{"compound": "Mg4ZnSe5", "space_group": "R3m", "system": "(11-20) surface, 6.2 Å film", "method": "DFT-HSE06", "mean nearest-neighbour distance [angstrom]": 2.485, "distance between the top and bottom atomic planes of the slab [angstrom]": 4.439, "shortest interatomic contact [angstrom]": 2.384}
{"compound": "monoclinic SbSeCl", "space_group": "#12", "system": "two-dimensional (2D) nanosheet, 1-layer", "method": "HSE06+D3", "mean nearest-neighbour distance [angstrom]": 2.655, "separation of the outermost nuclei along the surface normal [angstrom]": 3.385, "lattice constant a [angstrom]": 3.947, "b-axis lattice constant [angstrom]": 13.70}
{"compound": "cubic AlCuNiZr(110) surface", "space_group": "#216", "system": "film thickness 6.5 Å", "method": "DFT-r2SCAN", "mean nearest-neighbour distance [angstrom]": 2.563, "distance between the top and bottom atomic planes of the slab [angstrom]": 4.510, "shortest interatomic contact [angstrom]": 2.511}
{"compound": "monoclinic SnRhTe(110) surface", "space_group": "#14", "system": "film thickness 8.8 Å", "method": "DFT-r2SCAN", "mean nearest-neighbour distance [angstrom]": 2.570, "distance between the top and bottom atomic planes of the slab [angstrom]": 8.664, "shortest interatomic contact [angstrom]": 2.493}
{"compound": "rhombohedral GaPd2La(11-20) surface", "space_group": "#166", "system": "film thickness 13.1 Å", "method": "DFT-r2SCAN", "mean nearest-neighbour distance [angstrom]": 2.692, "distance between the top and bottom atomic planes of the slab [angstrom]": 10.97, "shortest interatomic contact [angstrom]": 2.542}
{"compound": "AgBi2S3Cl", "space_group": "P21/m", "system": "(010) surface, 9.9 Å film", "method": "DFT-PBEsol", "mean nearest-neighbour distance [angstrom]": 2.551, "distance between the top and bottom atomic planes of the slab [angstrom]": 8.874, "shortest interatomic contact [angstrom]": 2.378}
{"compound": "monoclinic Au5InSb2(100) surface", "space_group": "#11", "system": "film thickness 9.7 Å", "method": "DFT-r2SCAN", "mean nearest-neighbour distance [angstrom]": 2.714, "distance between the top and bottom atomic planes of the slab [angstrom]": 8.460, "shortest interatomic contact [angstrom]": 2.638}
{"compound": "Mg2CdO3", "space_group": "Cc", "system": "(010) surface, 5.0 Å film", "method": "DFT-HSE06", "mean nearest-neighbour distance [angstrom]": 1.928, "distance between the top and bottom atomic planes of the slab [angstrom]": 3.170, "shortest interatomic contact [angstrom]": 1.867}
{"compound": "tetragonal Al2AgNi(110) surface", "space_group": "#123", "system": "film thickness 8.2 Å", "method": "DFT-r2SCAN", "mean nearest-neighbour distance [angstrom]": 2.516, "distance between the top and bottom atomic planes of the slab [angstrom]": 6.290, "shortest interatomic contact [angstrom]": 2.367}
{"compound": "tetragonal CuIr2O6(100) surface", "space_group": "#136", "system": "film thickness 8.9 Å", "method": "DFT-r2SCAN", "mean nearest-neighbour distance [angstrom]": 1.905, "distance between the top and bottom atomic planes of the slab [angstrom]": 8.861, "shortest interatomic contact [angstrom]": 1.820}
{"compound": "Cu2CdGeS4", "space_group": "I-42m", "system": "(100) surface, 8.2 Å film", "method": "DFT-r2SCAN", "mean nearest-neighbour distance [angstrom]": 2.239, "distance between the top and bottom atomic planes of the slab [angstrom]": 8.281, "shortest interatomic contact [angstrom]": 2.144}
{"compound": "YGaGe", "space_group": "P3m1", "system": "(11-20) surface, 8.2 Å film", "method": "DFT-r2SCAN", "mean nearest-neighbour distance [angstrom]": 2.685, "distance between the top and bottom atomic planes of the slab [angstrom]": 7.066, "shortest interatomic contact [angstrom]": 2.431}
{"compound": "Co2Ni3As2", "system": "(010) film, about 11 Å thick (on the ordered crystal's own axes), with Fe for the outermost Co", "method": "DFT-PBEsol", "mean nearest-neighbour distance [angstrom]": 2.297, "separation of the outermost nuclei along the surface normal [angstrom]": 10.36, "shortest interatomic distance between a substituted site and the remainder of the film [angstrom]": 2.303}
{"compound": "Hf3VSe6Te2", "space_group": "Pm", "system": "sheet, 2 layers", "method": "r²SCAN+D3(BJ)", "remark": "doubtful: the run may have ended in a false, metastable or unconverged electronic or spin state", "mean nearest-neighbour distance [angstrom]": 2.633}
{"compound": "monoclinic SnTeS4", "space_group": "#12", "system": "two-dimensional (2D) nanosheet, 2 monolayers", "method": "HSE06+D3", "mean nearest-neighbour distance [angstrom]": 2.579, "separation of the outermost nuclei along the surface normal [angstrom]": 9.168, "mean interlayer d-spacing [angstrom]": 6.161}
{"compound": "tetragonal Cu3Zr4(100) surface", "space_group": "#139", "system": "film thickness 8.0 Å", "method": "DFT-r2SCAN", "mean nearest-neighbour distance [angstrom]": 2.697, "distance between the top and bottom atomic planes of the slab [angstrom]": 6.373, "shortest interatomic contact [angstrom]": 2.475}
{"compound": "rhombohedral InAu3Sc4(11-20) surface", "space_group": "#166", "system": "film thickness 9.6 Å", "method": "DFT-r2SCAN", "mean nearest-neighbour distance [angstrom]": 2.809, "distance between the top and bottom atomic planes of the slab [angstrom]": 7.748, "shortest interatomic contact [angstrom]": 2.747}
{"compound": "rhombohedral ZnLi4N2(11-20) surface", "space_group": "#166", "system": "film thickness 9.0 Å", "method": "DFT-HSE06", "mean nearest-neighbour distance [angstrom]": 1.922, "distance between the top and bottom atomic planes of the slab [angstrom]": 7.417, "shortest interatomic contact [angstrom]": 1.830}
{"compound": "InGaS2", "space_group": "P21/m", "system": "(010) surface, 11.0 Å film", "method": "DFT-HSE06", "mean nearest-neighbour distance [angstrom]": 2.355, "distance between the top and bottom atomic planes of the slab [angstrom]": 10.01, "shortest interatomic contact [angstrom]": 2.143}
{"compound": "Y4Ag2InGa", "space_group": "R-3m", "system": "(11-20) surface, 10.2 Å film", "method": "DFT-r2SCAN", "mean nearest-neighbour distance [angstrom]": 3.046, "distance between the top and bottom atomic planes of the slab [angstrom]": 8.243, "shortest interatomic contact [angstrom]": 2.936}
{"compound": "tetragonal Al2BaGe2(100) surface", "space_group": "#139", "system": "film thickness 6.4 Å", "method": "DFT-PBEsol", "mean nearest-neighbour distance [angstrom]": 2.718, "distance between the top and bottom atomic planes of the slab [angstrom]": 4.519, "shortest interatomic contact [angstrom]": 2.517}
{"compound": "rhombohedral Ga2NAs(11-20) surface", "space_group": "#160", "system": "film thickness 7.2 Å", "method": "DFT-r2SCAN", "mean nearest-neighbour distance [angstrom]": 2.041, "distance between the top and bottom atomic planes of the slab [angstrom]": 6.605, "shortest interatomic contact [angstrom]": 1.883}
{"compound": "In2PSb", "space_group": "P21/m", "system": "(010) surface, 11.0 Å film", "method": "DFT-r2SCAN", "mean nearest-neighbour distance [angstrom]": 2.773, "distance between the top and bottom atomic planes of the slab [angstrom]": 8.901, "shortest interatomic contact [angstrom]": 2.617}
{"compound": "monoclinic Ca3Sr2Ba4(100) surface", "space_group": "#12", "system": "film thickness 9.4 Å", "method": "DFT-r2SCAN", "mean nearest-neighbour distance [angstrom]": 4.079, "distance between the top and bottom atomic planes of the slab [angstrom]": 8.450, "shortest interatomic contact [angstrom]": 4.008}